Calculated properties

We ran SevenNet-0+D3(BJ) (machine-learned potential) on Li2PtO3 in C2/m and found that its heat of formation is -1.41 eV per atom.
When NbMo2Se4Te2 in Cm is calculated with r2SCAN (remark: doubtful: it includes the strain energy of another functional's geometry), the heat of formation is -0.63 eV per atom.
When ordered Mg0.5Cd0.25Hg0.25Te0.75Se0.25 in P1, #1 is calculated with r2SCAN, the heat of formation is -0.77 eV per atom.
We ran HSE06 on LiBeN in P21/c, #14 and found that its heat of formation is -0.92 eV per atom.
When ordered Cu2MgSi0.5Ge0.5S4 in Amm2, #38 is calculated with SCAN (remark: doubtful: it includes the strain energy of another functional's geometry), the heat of formation is -0.79 eV per atom.
We ran rev-vdW-DF2 on Ti4GaSn in P-6m2 (remark: doubtful: it includes the strain energy of another functional's geometry) and found that its heat of formation is -0.32 eV per atom.
When Gd2Bi2S3O3 in Cm is calculated with PBEsol, the heat of formation is -1.80 eV per atom.
When La2ScAlO6 in R-3, #148 is calculated with MACE-MPA-0 (machine-learned potential), the heat of formation is -3.56 eV per atom.